We ran r²SCAN on CeNiGa6 (P4/mmm) and found that its formation energy is -0.5 eV/atom.

When Ag5Au5Ga2 (C2/m) is calculated with r²SCAN, the interband ε2 (3 eV) is 6.1 and the interband ε2 (5 eV) is 4.2.